DFT results

CaSeO3 (P21/m) by r2SCAN meta-GGA -> mean Bader atomic volume of calcium 12.4 Å3, mean Bader atomic volume of selenium 12.7 Å3, mean Bader atomic volume of oxygen 14.6 Å3